Formula & Symmetry & Functional & Remark & Highest phonon wavenumber at q = 0 (without LO–TO splitting) [cm-1] \\
\hline
Mg4Te3Se & R3m & r2SCAN+rVV10 & without LO-TO splitting & 311 \\
Sr3Cu2Fe2O5Se2 & I4/mmm & DFT (r2SCAN) & without LO-TO splitting & 737 \\
α-OSn & P4/nmm & r2SCAN+rVV10 & without LO-TO splitting & 480 \\
cubic F6K2NaTl & Fm-3m & DFT (r2SCAN) & has imaginary modes; without LO-TO splitting & 511 \\
CaGaB3O7 & Cmme & DFT (r2SCAN) & without LO-TO splitting & 1210 \\
CoTi2O2(PO4)2 & P21/c & r2SCAN+U & without LO-TO splitting & 1144 \\
monoclinic CaIr2O9Sr3 & P2_1/c & DFT (r2SCAN) & without LO-TO splitting & 767 \\
trigonal AsMnO6Zn & P-31c & r2SCAN+U & without LO-TO splitting & 702 \\
La3SbO7 & Cmcm & DFT (r2SCAN) & without LO-TO splitting & 724 \\
monoclinic F11ZnZr2 & C2/c & DFT (r2SCAN) & has imaginary modes; without LO-TO splitting & 613 \\
orthorhombic S5Tl2 & P2_12_12_1 & r2SCAN+rVV10 & without LO-TO splitting & 491 \\
YCuMnTe3 & Cmcm & r2SCAN+rVV10 & without LO-TO splitting & 199 \\
orthorhombic Au3NbSe2Te2 & Cmm2 & r2SCAN+rVV10 & without LO-TO splitting & 273 \\
hexagonal Ag5Ba & P6/mmm & DFT (r2SCAN) & without LO-TO splitting & 168 \\
orthorhombic AsO4P & Pnma & r2SCAN+rVV10 & without LO-TO splitting & 1261 \\
tetragonal F3Sb & P4/nmm & r2SCAN+rVV10 & has imaginary modes; without LO-TO splitting & 584 \\
orthorhombic CoCrFeO4 & Imma & r2SCAN+U & without LO-TO splitting & 699 \\
orthorhombic CGaHf3 & Cmcm & DFT (r2SCAN) & without LO-TO splitting & 597 \\
trigonal CdSSeZn & P3m1 & DFT (r2SCAN) & without LO-TO splitting & 297 \\
monoclinic Co2F7K3 & C2 & r2SCAN+U & without LO-TO splitting & 456 \\
rhombohedral Li4P2Sr & R-3m & DFT (r2SCAN) & without LO-TO splitting & 453 \\
trigonal Sb2Se & P-3m1 & r2SCAN+rVV10 & without LO-TO splitting & 190 \\
monoclinic CaF6Zn2 & C2/m & DFT (r2SCAN) & without LO-TO splitting & 491 \\
orthorhombic MgS4ScY & Imma & DFT (r2SCAN) & without LO-TO splitting & 350 \\
tetragonal AgCu2MnS4 & I-42m & DFT (r2SCAN) & without LO-TO splitting & 357 \\
tetragonal CoGa5Yb & P4/mmm & DFT (r2SCAN) & without LO-TO splitting & 254 \\
orthorhombic BaF3 & Pmmn & DFT (r2SCAN) & without LO-TO splitting & 451 \\
monoclinic O6Ti2Zr & Cm & DFT (r2SCAN) & without LO-TO splitting & 807 \\
orthorhombic C4H7ClN2Na2O4S & Imma & r2SCAN+rVV10 & without LO-TO splitting & 3574 \\
CuN3 & I41/amd & r2SCAN+rVV10 & has imaginary modes; without LO-TO splitting & 2139 \\
monoclinic Na5O5Ta & C2/c & DFT (r2SCAN) & without LO-TO splitting & 764 \\
monoclinic Ca2CrO6Zr & P2_1/c & r2SCAN+U & without LO-TO splitting & 784 \\